Within r²SCAN+rVV10, the 119Sn Mössbauer spectrum of Tl2SnS3 (C2/m) is found to have an isomer shift against CaSnO3 or SnO2 (Sn) of 1.35 mm/s, a quadrupole splitting (Sn) of 0.71 mm/s, a field gradient Vzz (Sn) of -7.47 ×10²¹ V/m² and a field gradient's asymmetry (Sn) of 0.95.